Crystal & Space group & System & Functional & Result \\
\hline
CoLa2NiO6 & No. 148 & (11-20) facet, d_slab = 8.1 Å & r2SCAN & mean distance to the nearest neighbour 1.969 Å; distance between the film's outermost nuclei 7.490 Å; shortest distance between two atoms 1.756 Å \\
Ga2AlN2P & Imm2 & (100) surface, 8.5 Å film & HSE06 & mean distance to the nearest neighbour 1.949 Å; distance between the film's outermost nuclei 7.787 Å; shortest distance between two atoms 1.793 Å \\
antiferroelectric CKN & - & (0 0 1) facet, d_slab = 10.5 Å & HSE06 & mean distance to the nearest neighbour 1.707 Å; distance between the film's outermost nuclei 8.787 Å; shortest distance between two atoms 1.166 Å \\
Ta2Nb7 & C2/m & (010) surface, 9.3 Å film & r2SCAN & mean distance to the nearest neighbour 2.758 Å; distance between the film's outermost nuclei 6.849 Å; shortest distance between two atoms 2.743 Å \\
Ca2AsI & R-3m & (11-20) surface, 4.3 Å film & HSE06 & mean distance to the nearest neighbour 2.872 Å; distance between the film's outermost nuclei 2.604 Å; shortest distance between two atoms 2.785 Å \\
La2NiS & Cmcm & (001) surface, 6.2 Å film & PBEsol & mean distance to the nearest neighbour 2.678 Å; distance between the film's outermost nuclei 4.224 Å; shortest distance between two atoms 2.345 Å \\
AuGaN2Zr4 & No. 187 & (11-20) facet, d_slab = 6.5 Å & r2SCAN & mean distance to the nearest neighbour 2.287 Å; distance between the film's outermost nuclei 5.187 Å; shortest distance between two atoms 2.065 Å \\
Cs2NiRh2S4 & - & (110) film, ca. 8 Å thick, in the ordered crystal's own setting, outermost S sites occupied by O & PBEsol & mean distance to the nearest neighbour 2.242 Å; height between the outermost atoms 6.542 Å; distance from a replaced site to the nearest atom of the rest of the film 1.844 Å \\
Cl6RbV & No. 12 & (0 1 0) facet, d_slab = 6.9 Å & r2SCAN & mean distance to the nearest neighbour 2.395 Å; distance between the film's outermost nuclei 6.806 Å; shortest distance between two atoms 2.230 Å \\
AlFeGe & No. 129 & (0 0 1) facet, d_slab = 21.9 Å & r2SCAN & mean distance to the nearest neighbour 2.429 Å; distance between the film's outermost nuclei 19.28 Å; shortest distance between two atoms 2.385 Å \\
Ti2Ag3 & P4/nmm & (100) surface, 10.0 Å film & r2SCAN & mean distance to the nearest neighbour 2.766 Å; distance between the film's outermost nuclei 8.601 Å; shortest distance between two atoms 2.669 Å \\
F6FrNb & No. 148 & (11-20) facet, d_slab = 12.2 Å & PBEsol & mean distance to the nearest neighbour 2.058 Å; distance between the film's outermost nuclei 10.95 Å; shortest distance between two atoms 1.890 Å \\
SnTe2 & No. 205 & (1 1 0) facet, d_slab = 5.3 Å & PBEsol & mean distance to the nearest neighbour 2.841 Å; distance between the film's outermost nuclei 3.994 Å; shortest distance between two atoms 2.753 Å \\
AsYZr & No. 129 & (1 0 0) facet, d_slab = 10.2 Å & r2SCAN & mean distance to the nearest neighbour 2.909 Å; distance between the film's outermost nuclei 8.459 Å; shortest distance between two atoms 2.844 Å \\
Al6La2Pd & No. 164 & (10-10) facet, d_slab = 5.2 Å & r2SCAN & mean distance to the nearest neighbour 2.696 Å; distance between the film's outermost nuclei 3.666 Å; shortest distance between two atoms 2.461 Å \\
TiTa2Ru4Al & P4/mmm & (110) surface, 8.7 Å film & r2SCAN & mean distance to the nearest neighbour 2.595 Å; distance between the film's outermost nuclei 6.837 Å; shortest distance between two atoms 2.523 Å \\
InAl2P2As & P63mc & (10-10) surface, 3.5 Å film & HSE06 & mean distance to the nearest neighbour 2.348 Å; distance between the film's outermost nuclei 3.056 Å; shortest distance between two atoms 2.289 Å \\
CoNi2Au3Sn6 & C2/m & (100) surface, 12.7 Å film & r2SCAN & mean distance to the nearest neighbour 2.600 Å; distance between the film's outermost nuclei 11.76 Å; shortest distance between two atoms 2.519 Å \\
YPdAl & Pnma & (001) surface, 7.7 Å film & r2SCAN & mean distance to the nearest neighbour 2.638 Å; distance between the film's outermost nuclei 6.490 Å; shortest distance between two atoms 2.550 Å \\
HgSeTeZn & No. 31 & (1 1 0) facet, d_slab = 7.7 Å & r2SCAN & mean distance to the nearest neighbour 2.499 Å; distance between the film's outermost nuclei 6.688 Å; shortest distance between two atoms 2.255 Å \\
Co2Cu5 & No. 71 & (1 0 0) facet, d_slab = 4.9 Å & r2SCAN & mean distance to the nearest neighbour 2.425 Å; distance between the film's outermost nuclei 3.567 Å; shortest distance between two atoms 2.358 Å \\
CuSn2Sr & No. 63 & (0 0 1) facet, d_slab = 6.8 Å & PBEsol & mean distance to the nearest neighbour 2.808 Å; distance between the film's outermost nuclei 5.079 Å; shortest distance between two atoms 2.587 Å \\
AsGaIn4Sb4 & No. 160 & (11-20) facet, d_slab = 9.0 Å & r2SCAN & mean distance to the nearest neighbour 2.714 Å; distance between the film's outermost nuclei 7.678 Å; shortest distance between two atoms 2.619 Å \\
Ag3Ca2In2 & No. 12 & (1 0 0) facet, d_slab = 10.2 Å & r2SCAN & mean distance to the nearest neighbour 2.918 Å; distance between the film's outermost nuclei 8.483 Å; shortest distance between two atoms 2.781 Å \\